rhombohedral Ca3Nb4O14 [R-3m, #166]; r2SCAN; shear modulus G: 85 GPa; tensile modulus: 208 GPa
monoclinic Lu2Mo3O12 [C2/c, #15]; r2SCAN; shear modulus G: 39 GPa; tensile modulus: 101 GPa
rhombohedral LuScO3 [R-3, #148]; r2SCAN; shear modulus G: 81 GPa; tensile modulus: 210 GPa
Ho2ScRu2Si3 [Amm2]; r2SCAN; shear modulus G: 73 GPa; tensile modulus: 183 GPa
tetragonal Ca6GeAsN2 [P42/mnm, #136]; r2SCAN; shear modulus G: 46 GPa; tensile modulus: 111 GPa
triclinic Hf2SnO5 [P-1, #2]; r2SCAN; shear modulus G: 55 GPa; tensile modulus: 137 GPa
monoclinic KSc3O5 [C2/m, #12]; r2SCAN+rVV10; shear modulus G: 42 GPa; tensile modulus: 102 GPa
cubic Ti6Ta2C7 [Fm-3m, #225]; r2SCAN; shear modulus G: 188 GPa; tensile modulus: 453 GPa